We ran DFT (r2SCAN) on CsLiCoF₄ (space group P4/mmm) and found that its average volume per atom is 16.0 Å³/atom.